Computed values

We ran transition-state theory on optB88-vdW//r2SCAN+rVV10 on the reaction Si2H6 → SiH2(SiH3)* + H* on OH-terminated amorphous HfO₂ (6.7 OH nm⁻²) (1.19 nm² cell, gas at 10 Pa) (remark: r2SCAN+rVV10 missed its lab check on sticking probabilities; a lower path may exist; one patch of a glass that a learned potential made; other bonds change too; the saddle may be that of another motion; with estimated vibrations) and found that its log k (base 10, k in s⁻¹) for the surface reaction from the adsorbed state at 250 °C is 0.8.